Simulation summary

crystal	symmetry	case	functional	remark	result
amorphous In-Ga-Zn oxide (In:Ga:Zn = 2:1:2)	-	O atom (bonded to 1 In, 1 Ga and 2 Zn at 1.87 to 2.22 Å), defect-free, quenched sample 7	LAK on r2SCAN geometries	such values missed their lab check; a learned potential made the glass	quadrupole coupling C_Q of ¹⁷O -3.84 MHz
cubic Y2O3	Ia-3	Ge on Y's site next to interstitial H, charge +1, spin 1/2, on the Y site with 6 O at a mean 2.28 Å, about C1 symmetry, nucleus: O with 1 Ge at 1.81 Å and 3 Y at 2.33 to 2.53 Å, 1.81 Å from the atom with the most spin	HSE06	this charge is never the stable one	isotropic ¹⁷O hyperfine coupling a -31.1 MHz; axial ¹⁷O hyperfine coupling b (A∥ = a + 2b) -11.1 MHz; quadrupole coupling eQVzz/h of ¹⁷O -5.78 MHz; field-gradient asymmetry η 0.16; net spin on the atom (in its Voronoi cell) 0.065 electrons; net s spin on the atom (in its PAW sphere) 0.004 electrons
clean In2O3(111) (bixbyite, space group Ia-3)	-	Br atom (bonded to 2 In of the surface) of reacted HBr (split into Br (on In) and H (on O)), coverage = 0.56/nm2	HSE06 ΔSCF on r2SCAN+rVV10 geometries	its lab check passed, but had no case like this; other products may be lower	core-level Br 3d5/2 binding energy (from the vacuum level of the adsorbate-free surface, calibrated to one measured line) 74.02 eV
a-In-Zn-O (cation ratio In:Zn = 1:3)	-	O atom (bonded to 1 In and 2 Zn; to 1 In and 3 Zn without the defect; 3.80 Å from the defect) at interstitial H (charge +1; as a hydroxyl; nearest metals Zn at 2.3 Å, Zn at 2.4 Å, Zn at 2.5 Å, Zn at 2.8 Å and In at 3.3 Å)	r2SCAN	such values missed their lab check; a learned potential made the glass; includes a lasting rearrangement of the glass; the sign means little, as η is near 1	quadrupole coupling C_Q of ¹⁷O -3.65 MHz; field-gradient asymmetry η 0.98